First-principles data

We ran r²SCAN+U on GdNiO2 (C2/m) and found that its me* at 2° from c is 2.8 m_0, its electron effective mass along [010] is 3.1 m_0 and its electron eff. mass (2° off the (100) normal) is 5.4 m_0. We ran r²SCAN+rVV10 on RbCdBr3 (Pnma) and found that its shear modulus μ is 10.8 GPa, its elastic modulus (E) is 27.9 GPa, its Poisson's ratio ν is 0.29, its ρ is 4.73 g/cm3, its bulk modulus of elasticity is 22.2 GPa and its universal anisotropy index (5G_V/GR + KV/KR − 6) is 0.47. As measured, it has a density of 4.68 g/cm³ (NH4CdCl3 type). We ran r²SCAN+rVV10 on SrCa4Te5 (I4/mmm) and found that its E_above_hull is 11 meV/atom, its cohesive energy Ec is 4.27 eV per atom, its ρ is 4.45 g/cm3 and its SOC-corrected formation energy is -1.929 eV per atom. When Fr2Rb3IO6 (C2/m) is calculated with r²SCAN + spin-orbit coupling, the r2SCAN-calculated gap including spin-orbit effects is 2.14 eV. When BaTeS3 (Pna21) is calculated with r²SCAN + spin-orbit coupling, the r2SCAN-calculated gap including spin-orbit effects is 1.46 eV. We ran r2SCAN on CaY3Rh8 (R3m) and found that its plasma energy is 4.08 eV, its RMS Fermi velocity is 4.63 ×10⁵ m/s, its ρ0λ product is 14.2 ×10⁻¹⁶ Ω m², its plasma frequency along the direction where it is lowest is 3.87 eV, its highest plasma frequency ωp in any direction is 4.18 eV and its ρλ product along the best axis is 13.6 ×10⁻¹⁶ Ω m². When K4NiF6 (R-3c) is calculated with r²SCAN+U, the E_f is -2.82 eV per atom. When Y2Ni15Cu2 (R-3m) is calculated with r²SCAN + spin-orbit coupling, the MCA constant is 0.87 MJ/m³, the E_MAE is 0.084 meV per magnetic atom, the μ₀H_a is 6.2 T, the magnetic hardness parameter √(K/(μ₀M_s²)) is 2.99, the theoretical maximum energy product is 24 kJ/m³ and the spin part of the magnetisation is 0.35 T.